r2SCAN predicts that RhAsS (No. 29) has a band gap's slope at 300 K (by thermal expansion) of -0.07 meV/K, a band gap's zero point shift (by thermal expansion) of -15 meV and a band gap's shift at 300 K (by thermal expansion) of -27 meV.
r2SCAN gives ordered Mg$_{0.8}$Zn$_{0.2}$O (No. 12) a rms displacement along one axis at 0 K (Mg) of 0.047 Å, a rms displacement along one axis at 0 K (Zn) of 0.040 Å and a rms displacement along one axis at 0 K (O) of 0.051 Å.
r2SCAN gives PdPt$_{4}$S$_{8}$ (No. 166) (at 600 K) a frequency below which heat is carried (50%) of 49 cm-1 and a frequency below which heat is carried (90%) of 191 cm-1.
r2SCAN with spin–orbit coupling predicts that holes in AgBiP2S6 (P-1) (remark: The undoped crystal's own electrons and holes change the coefficient by 10 μV/K or more up to 10¹⁸ per cm³ at 900 K, and the second set's often at heavier doping and lower temperature too. Those values hang on the gap, and on giving electrons and holes the same relaxation time. r2SCAN usually makes a gap too narrow. HSE06 gives these bands a gap of 1.56 eV) has a highest power factor over relaxation time (300 K) of 7.4 ×10¹⁰ W/(m K² s), a highest power factor over relaxation time (600 K) of 12 ×10¹⁰ W/(m K² s) and a highest power factor over relaxation time (900 K) of 13 ×10¹⁰ W/(m K² s).
r2SCAN+rVV10 gives chalcopyrite GaSb$_{0.5}$As$_{0.5}$ (at 600 K) a cubic forces at classical thermal displacements percent of harmonic of 24, a four phonon percent of heat carrying phonons scattering of 17 and a tunnelling percent of conductivity of 2.
r2SCAN+U gives Ba3MnRu2O9 (P-3m1) a rms displacement at 298 K (Ba, c) of 0.075 Å, a rms displacement at 298 K (Ba, perpendicular to c) of 0.075 Å, a rms displacement at 298 K (Mn, c) of 0.073 Å, a rms displacement at 298 K (Mn, perpendicular to c) of 0.075 Å, a rms displacement at 298 K (Ru, c) of 0.053 Å and a rms displacement at 298 K (Ru, perpendicular to c) of 0.054 Å.
r2SCAN with spin–orbit coupling gives HgAs2O6 (P-31m) a undoped Seebeck coefficient with scattering by density of states (900 K) of -745 μV/K.
r2SCAN with spin–orbit coupling gives ZnGa2Te4 (P-42m) (remark: The undoped crystal's own electrons and holes change the coefficient by 10 μV/K or more up to 10¹⁸ per cm³ at 900 K, and the second set's often at heavier doping and lower temperature too. Those values hang on the gap, and on giving electrons and holes the same relaxation time. r2SCAN usually makes a gap too narrow. HSE06 gives these bands a gap of 1.08 eV) a undoped Seebeck coefficient with scattering by density of states (600 K) of -499 μV/K and a undoped Seebeck coefficient with scattering by density of states (900 K) of -361 μV/K.